* MgAg2Ga6 (P6/mmm): r²SCAN Ag 4d PDOS at E_F (states/eV/Ag atom) 0.071, Ga 4s PDOS at E_F (states/eV/Ga atom) 0.11, Ga 4p PDOS at E_F (states/eV/Ga atom) 0.33
* PdAg5Zn6 (Immm, #71): r²SCAN Pd 4d PDOS at E_F (states/eV/Pd atom) 0.16, Ag 4d PDOS at E_F (states/eV/Ag atom) 0.037, Zn 3d PDOS at E_F (states/eV/Zn atom) 0.005
* Hf3VMn8 (Cm, #8): r²SCAN Hf 5d PDOS at E_F (states/eV/Hf atom) 0.56, V 3d PDOS at E_F (states/eV/V atom) 0.59, Mn 3d PDOS at E_F (states/eV/Mn atom) 0.49
* VMnPtGa (F-43m, #216): r²SCAN V 3d PDOS at E_F (states/eV/V atom) 0.47, Mn 3d PDOS at E_F (states/eV/Mn atom) 0.24, Pt 5d PDOS at E_F (states/eV/Pt atom) 0.15, Ga 4s PDOS at E_F (states/eV/Ga atom) 0.033, Ga 4p PDOS at E_F (states/eV/Ga atom) 0.27
* YNiIrGe2 (I-4m2, #119): r²SCAN Y 4d PDOS at E_F (states/eV/Y atom) 0.49, Ni 3d PDOS at E_F (states/eV/Ni atom) 0.34, Ir 5d PDOS at E_F (states/eV/Ir atom) 0.38, Ge 4s PDOS at E_F (states/eV/Ge atom) 0.027, Ge 4p PDOS at E_F (states/eV/Ge atom) 0.18
* Zr2Zn2Ga (Cmmm): r²SCAN Zr 4d PDOS at E_F (states/eV/Zr atom) 0.80, Zn 3d PDOS at E_F (states/eV/Zn atom) 0.017, Ga 4s PDOS at E_F (states/eV/Ga atom) 0.009, Ga 4p PDOS at E_F (states/eV/Ga atom) 0.19
* YTiIr (P4/nmm): r²SCAN Y 4d PDOS at E_F (states/eV/Y atom) 1.45, Ti 3d PDOS at E_F (states/eV/Ti atom) 1.42, Ir 5d PDOS at E_F (states/eV/Ir atom) 0.29
* Ti2VRu (P4/mmm, #123): r²SCAN Ti 3d PDOS at E_F (states/eV/Ti atom) 0.65, V 3d PDOS at E_F (states/eV/V atom) 0.51, Ru 4d PDOS at E_F (states/eV/Ru atom) 0.19
* Ba3NiC4 (C2/m): r²SCAN Ba 5d PDOS at E_F (states/eV/Ba atom) 0.66, Ni 3d PDOS at E_F (states/eV/Ni atom) 0.13, C 2p PDOS at E_F (states/eV/C atom) 0.22
* AgInTiTe3 (P21/m): r2SCAN+rVV10 Ag 4d PDOS at E_F (states/eV/Ag atom) 0.005, In 5s PDOS at E_F (states/eV/In atom) 0.017, In 5p PDOS at E_F (states/eV/In atom) 0.016, Ti 3d PDOS at E_F (states/eV/Ti atom) 0.43, Te 5s PDOS at E_F (states/eV/Te atom) 0.002, Te 5p PDOS at E_F (states/eV/Te atom) 0.027
* La3Mg3Ru2 (C2/m, #12): r²SCAN La 5d PDOS at E_F (states/eV/La atom) 0.99, La 4f PDOS at E_F (states/eV/La atom) 0.11, Ru 4d PDOS at E_F (states/eV/Ru atom) 0.49
* Ag5PSe6 (C2/m, #12): r²SCAN Ag 4d PDOS at E_F (states/eV/Ag atom) 0.19, P 3p PDOS at E_F (states/eV/P atom) 0.070, Se 4p PDOS at E_F (states/eV/Se atom) 0.61
* Y5Rh2Ag (I4/mcm): r²SCAN Y 4d PDOS at E_F (states/eV/Y atom) 0.73, Rh 4d PDOS at E_F (states/eV/Rh atom) 0.20, Ag 4d PDOS at E_F (states/eV/Ag atom) 0.039
* LiPd (P-6m2): r²SCAN Pd 4d PDOS at E_F (states/eV/Pd atom) 0.30
* La3TlC (Pm-3m, #221): r²SCAN La 5d PDOS at E_F (states/eV/La atom) 0.46, La 4f PDOS at E_F (states/eV/La atom) 0.073, Tl 6s PDOS at E_F (states/eV/Tl atom) 0.006, Tl 6p PDOS at E_F (states/eV/Tl atom) 0.62, C 2p PDOS at E_F (states/eV/C atom) 0.42
* SrCu2GaSe4 (I-42m, #121): r²SCAN Sr 4d PDOS at E_F (states/eV/Sr atom) 0.095, Cu 3d PDOS at E_F (states/eV/Cu atom) 0.66, Ga 4s PDOS at E_F (states/eV/Ga atom) 0.005, Ga 4p PDOS at E_F (states/eV/Ga atom) 0.061, Se 4p PDOS at E_F (states/eV/Se atom) 0.50
* Hf2Al3 (P4/m, #83): r²SCAN Hf 5d PDOS at E_F (states/eV/Hf atom) 0.79, Al 3p PDOS at E_F (states/eV/Al atom) 0.19
* CaMg3Ag (Cmmm): r²SCAN Ca 3d PDOS at E_F (states/eV/Ca atom) 0.67, Ag 4d PDOS at E_F (states/eV/Ag atom) 0.023
* Sr2RhGa (R3m, #160): r2SCAN+rVV10 Sr 4d PDOS at E_F (states/eV/Sr atom) 0.54, Rh 4d PDOS at E_F (states/eV/Rh atom) 0.43, Ga 4s PDOS at E_F (states/eV/Ga atom) 0.067, Ga 4p PDOS at E_F (states/eV/Ga atom) 0.59
* Ba2Zn6Ga3 (P-62m, #189): r²SCAN Ba 5d PDOS at E_F (states/eV/Ba atom) 0.55, Zn 3d PDOS at E_F (states/eV/Zn atom) 0.012, Ga 4s PDOS at E_F (states/eV/Ga atom) 0.023, Ga 4p PDOS at E_F (states/eV/Ga atom) 0.77
* Zr2Co3Si4 (Cmce, #64): r²SCAN Zr 4d PDOS at E_F (states/eV/Zr atom) 0.60, Co 3d PDOS at E_F (states/eV/Co atom) 0.66, Si 3p PDOS at E_F (states/eV/Si atom) 0.16
* Ca2Au7Ge (P-4m2, #115): r²SCAN Ca 3d PDOS at E_F (states/eV/Ca atom) 0.24, Au 5d PDOS at E_F (states/eV/Au atom) 0.070, Ge 4s PDOS at E_F (states/eV/Ge atom) 0.060, Ge 4p PDOS at E_F (states/eV/Ge atom) 0.62
* NbZn5 (Cmmm): r²SCAN Nb 4d PDOS at E_F (states/eV/Nb atom) 0.96, Zn 3d PDOS at E_F (states/eV/Zn atom) 0.010
* Zr2Ru6B (Fm-3m, #225): r²SCAN Zr 4d PDOS at E_F (states/eV/Zr atom) 0.58, Ru 4d PDOS at E_F (states/eV/Ru atom) 1.07, B 2p PDOS at E_F (states/eV/B atom) 0.26
* ScPd5Zn4 (P4/mmm, #123): r²SCAN Sc 3d PDOS at E_F (states/eV/Sc atom) 0.46, Pd 4d PDOS at E_F (states/eV/Pd atom) 0.14, Zn 3d PDOS at E_F (states/eV/Zn atom) 0.006
* Ti3Zn2O (P4132, #213): r²SCAN Ti 3d PDOS at E_F (states/eV/Ti atom) 1.15, Zn 3d PDOS at E_F (states/eV/Zn atom) 0.024, O 2p PDOS at E_F (states/eV/O atom) 0.047
* YSc2Rh3 (P4/mmm, #123): r²SCAN Y 4d PDOS at E_F (states/eV/Y atom) 0.32, Sc 3d PDOS at E_F (states/eV/Sc atom) 0.25, Rh 4d PDOS at E_F (states/eV/Rh atom) 0.29
* BaAu2Zn4 (Pnma, #62): r²SCAN Ba 5d PDOS at E_F (states/eV/Ba atom) 0.72, Au 5d PDOS at E_F (states/eV/Au atom) 0.052, Zn 3d PDOS at E_F (states/eV/Zn atom) 0.005
* LaPdAgZn (R3m, #160): r²SCAN La 5d PDOS at E_F (states/eV/La atom) 0.93, La 4f PDOS at E_F (states/eV/La atom) 0.11, Pd 4d PDOS at E_F (states/eV/Pd atom) 0.15, Ag 4d PDOS at E_F (states/eV/Ag atom) 0.040, Zn 3d PDOS at E_F (states/eV/Zn atom) 0.008
* La12Ni6Al (Im-3, #204): r²SCAN La 5d PDOS at E_F (states/eV/La atom) 0.99, La 4f PDOS at E_F (states/eV/La atom) 0.10, Ni 3d PDOS at E_F (states/eV/Ni atom) 0.25, Al 3p PDOS at E_F (states/eV/Al atom) 0.38
* Sr2Mg2In3 (Cmcm, #63): r²SCAN Sr 4d PDOS at E_F (states/eV/Sr atom) 0.57, In 5s PDOS at E_F (states/eV/In atom) 0.025, In 5p PDOS at E_F (states/eV/In atom) 0.80
* La8P4Se3 (C2/m): r2SCAN+rVV10 La 5d PDOS at E_F (states/eV/La atom) 0.77, La 4f PDOS at E_F (states/eV/La atom) 0.088, P 3p PDOS at E_F (states/eV/P atom) 0.084, Se 4p PDOS at E_F (states/eV/Se atom) 0.055